ωB97M-V//ωB97X-D3(BJ) run on gaseous c-C4F8, name: octafluorocyclobutane (remark: probably too low, as the hole spreads too widely) finished: ionization energy without geometry relaxation = 12.00 eV
r2SCAN run on LuNi4B (P6/mmm) (remark: not checked against measurements) finished: electron-phonon coupling strength λ = 0.240, electron–phonon transport coupling parameter λtr for current along a = 0.226, transport electron-phonon coupling constant λtr along c = 0.243, ωln (log-averaged phonon frequency) = 18.1 meV
PBE0-D3(BJ) run on gas-phase reaction WCl(OiPr)5 → WCl(OiPr)4 + OiPr finished: length of the W-O bond to the dissociating ligand before dissociation = 1.890 Å, total Mayer-Wiberg bond order to the leaving ligand = 0.89, inverse compliance constant of the breaking bond = 328 N/m, q_Bader(leaving ligand) in the reactant = -0.52 e, vertical electronic dissociation energy (unrelaxed fragments) = 430 kJ mol⁻¹
r2SCAN-D4//ωB97X-D3(BJ) run on gas-phase reaction MoO2Cl2 + C6H5OH → MoO2(OC6H5)Cl + HCl, second reactant: a molecular model of a phenolic hydroxyl; surface modeled: an oxidised carbon mask, or a resist (remark: not checked against measurements) finished: enthalpy of reaction at 298 K = 11.4 kJ mol⁻¹
r2SCAN run on amorphous In-Ga oxide (In:Ga = 1:5), In atom (neighbours O at 2.05, 2.06, 2.11, 2.19 and 2.27 Å; nearest metal Ga at 3.24 Å; 4.85 Å from the defect) at an O vacancy holding two H (charge +1; as H2; the missing O was bonded to 1 In and 2 Ga; nearest metals Ga at 1.9 Å, Ga at 2.2 Å, In at 2.4 Å, Ga at 3.3 Å and Ga at 3.6 Å) (remark: not checked against measurements; a learned potential made the glass; this method's Ga and In couplings were 30 to 70% too small in two measured radicals; the isotropic part lacks core polarization; this form is never the stable one in HSE06) finished: isotropic part of the ¹¹⁵In hyperfine tensor = 174 MHz, A_min(¹¹⁵In) (hyperfine principal value of smallest magnitude) = 172 MHz, principal ¹¹⁵In hyperfine coupling constant of intermediate magnitude = 172 MHz, largest-magnitude eigenvalue of the In-115 hyperfine matrix = 178 MHz
r2SCAN+rVV10 run on clean a-InGaZnO4 slab, N atom (bonded to 2 C and Zr, and to Ga of the surface) of intact adsorbed ZrCp(NMe2)3, surface concentration Γ = 0.86 nm⁻² (remark: one small patch, and a learned potential made the glass; at best metastable, as a reacted form is lower) finished: shortest N–C bond length = 1.47 Å, max. N-C bond distance = 1.48 Å, interatomic distance between bonded N and Zr atoms = 2.38 Å, interatomic distance of the N-Ga bond (adsorbate to substrate) = 1.99 Å, vertical offset Δz from the highest non-H atom of the pre-adsorption surface = -0.1 Å
r2SCAN run on NiAl (nickel monoaluminide) (Pm-3m), Ir substitutional on Ni finished: ΔV_rel, 216-site supercell = 4.6 Å³, minimum interatomic distance between the defect atom and Al = 2.53 Å, Bader charge on the Ir point-defect atom = -3.52 e
ωB97M-V//ωB97X-D3(BJ) run on cleavage of the SiFClI–Br bond in gas-phase SiFClBrI (remark: not checked against measurements) finished: bond cleavage energy at 0 K = 3.90 eV